Sc<sub>4</sub>Ge<sub>4</sub>NO<sub>2</sub>F<sub>27</sub> (Pm) | r2SCAN+rVV10 | magnetization M: 0.0 Bohr magnetons per atom
Ba3SiS (Cmcm) | r2SCAN+rVV10 | magnetization M: 0.0 Bohr magnetons per atom
Lu2NiO5 (P21/c) | r2SCAN+U | magnetization M: 0.0 Bohr magnetons per atom
Fe<sub>2</sub>Mn<sub>2</sub>HoSmGe<sub>2</sub>C<sub>2</sub> (Cm) | r2SCAN meta-GGA (remark: 4f moments left out) | magnetization M: 0.0 Bohr magnetons per atom
W<sub>2</sub>NiO<sub>6</sub> (Immm) | r2SCAN+U | magnetization M: 0.0 Bohr magnetons per atom
Zn<sub>2</sub>MgSe<sub>3</sub> (Imm2) | r2SCAN meta-GGA | magnetization M: 0.0 Bohr magnetons per atom
Zn<sub>3</sub>W<sub>4</sub> (C2/m) | r2SCAN meta-GGA | magnetization M: 0.0 Bohr magnetons per atom
NiYCaF<sub>7</sub> (P6<sub>3</sub>mc) | r2SCAN+U (remark: the magnetic order is undecided) | magnetization M: 0.2 Bohr magnetons per atom
SrN<sub>2</sub> (strontium diazenide) (Pa-3) | r2SCAN meta-GGA | magnetization M: 0.0 Bohr magnetons per atom
VSbF<sub>8</sub> (C2) | r2SCAN+rVV10 | magnetization M: 0.0 Bohr magnetons per atom
AgAlO<sub>2</sub> (silver aluminate) (P4<sub>2</sub>/mcm) | r2SCAN meta-GGA | magnetization M: 0.0 Bohr magnetons per atom
Mn<sub>2</sub>GeTaSe<sub>6</sub> (P3) | r2SCAN+rVV10 | magnetization M: 0.0 Bohr magnetons per atom
SnScBiO<sub>5</sub> (I4/mmm) | r2SCAN+rVV10 | magnetization M: 0.0 Bohr magnetons per atom
Fe2Ir3B (P63/mmc) | r2SCAN meta-GGA | magnetization M: 0.0 Bohr magnetons per atom
TiAl<sub>2</sub>S<sub>4</sub> (Pnma) | r2SCAN+rVV10 | magnetization M: 0.0 Bohr magnetons per atom
Y3B (Cmcm) | r2SCAN meta-GGA (remark: the magnetic order is undecided) | magnetization M: 0.4 Bohr magnetons per atom
Ti<sub>2</sub>O<sub>3</sub> (titanium(III) oxide) (I-42d) | r2SCAN+U | magnetization M: 0.4 Bohr magnetons per atom
AlSr<sub>2</sub>S<sub>3</sub> (P-1) | r2SCAN meta-GGA | magnetization M: 0.0 Bohr magnetons per atom
AlIBr<sub>2</sub> (P3<sub>1</sub>12) | r2SCAN meta-GGA | magnetization M: 0.0 Bohr magnetons per atom
WGaN<sub>3</sub> (Pmn2<sub>1</sub>) | r2SCAN meta-GGA | magnetization M: 0.0 Bohr magnetons per atom
Cr<sub>2</sub>CuS<sub>3</sub>Br (R-3m) | r2SCAN+rVV10 | magnetization M: 0.9 Bohr magnetons per atom
NaK<sub>6</sub>CsGe<sub>6</sub>Si<sub>2</sub> (Pa-3) | r2SCAN meta-GGA | magnetization M: 0.0 Bohr magnetons per atom
PtZr<sub>2</sub>Sb<sub>4</sub> (Pm) | r2SCAN+rVV10 | magnetization M: 0.0 Bohr magnetons per atom
TaAg<sub>2</sub>SbO<sub>6</sub> (R-3) | r2SCAN meta-GGA | magnetization M: 0.0 Bohr magnetons per atom
ZrAlScSe<sub>5</sub> (Pnma) | r2SCAN+rVV10 | magnetization M: 0.0 Bohr magnetons per atom
ReBrCl3 (Pbca) | r2SCAN+rVV10 | magnetization M: 0.0 Bohr magnetons per atom
Ba2Mg3O5 (Cmc21) | r2SCAN meta-GGA | magnetization M: 0.0 Bohr magnetons per atom
Al<sub>3</sub>VC<sub>3</sub> (R3m) | DFT (PBEsol) (remark: the magnetic order is undecided) | magnetization M: 0.0 Bohr magnetons per atom
MnCrO2 (I-42d) | r2SCAN+U | magnetization M: 0.0 Bohr magnetons per atom
Gd<sub>2</sub>GeO<sub>5</sub> (P2<sub>1</sub>/c) | r2SCAN meta-GGA (remark: the magnetic order is undecided) | magnetization M: 0.0 Bohr magnetons per atom
Ir<sub>2</sub>Sc<sub>6</sub>B (P4<sub>2</sub>/mmc) | r2SCAN meta-GGA | magnetization M: 0.0 Bohr magnetons per atom
Mn2WAl (Fm-3m) | r2SCAN meta-GGA | magnetization M: 1.3 Bohr magnetons per atom